DFT results

the reaction N2H4* + F* → NH2NH* + HF* on Rh(111)
functional: harmonic transition-state theory on rev-vdW-DF2
remark: this method missed its lab check on barriers; a lower minimum lies just before the saddle
log10 of the forward rate constant in s⁻¹ at 200 °C, per site at unit coverages: 13.0
log10 of the forward rate constant in s⁻¹ at 300 °C, per site at unit coverages: 12.9
log10 of the forward rate constant in s⁻¹ at 400 °C, per site at unit coverages: 12.9